{"compound": "amorphous InGaZnO4 with a low mass density of 5.24 g cm⁻³", "system": "Ga atom (bonded to 4 O; 3.37 Å from the defect) at an O vacancy holding one H (charge -1; as H on metal; the missing O was bonded to 2 In and 2 Zn; nearest metals Zn at 2.1 Å, In at 2.2 Å, In at 2.3 Å, Zn at 2.3 Å and Ga at 3.4 Å)", "method": "DFT (r2SCAN)", "remark": "such values missed their lab check; a learned potential made the glass; it may ionize in a larger cell; metals trap two of the electrons, and in HSE06 such forms are almost never as stable as charge +1", "⁷¹Ga QCC (C_Q) [MHz]": 17.1, "quadrupolar asymmetry": 0.29}
{"compound": "amorphous indium gallium zinc oxide with an atomic ratio of In:Ga:Zn = 1:3:2", "system": "Ga atom (bonded to 5 O; 3.93 Å from the defect) at an O vacancy holding one H (charge +1; as H on metal; the missing O was bonded to 2 In, 1 Ga and 1 Zn; nearest metals Ga at 1.7 Å, In at 2.1 Å, In at 2.6 Å, Zn at 2.6 Å and Ga at 3.7 Å)", "method": "HSE06 on r²SCAN geometries", "remark": "such values missed their lab check; a learned potential made the glass", "⁷¹Ga QCC (C_Q) [MHz]": -14.6}
{"compound": "a-Ga2O3", "system": "Ga atom (bonded to 5 O; to 4 O without the defect; 3.18 Å from the defect) at interstitial H (charge +1; as a hydroxyl; nearest metals Ga at 2.3 Å, Ga at 2.6 Å, Ga at 2.7 Å, Ga at 2.8 Å and Ga at 2.9 Å)", "method": "DFT (r2SCAN)", "remark": "such values missed their lab check; a learned potential made the glass; includes a lasting rearrangement of the glass", "⁷¹Ga QCC (C_Q) [MHz]": 22.0, "quadrupolar asymmetry": 0.55}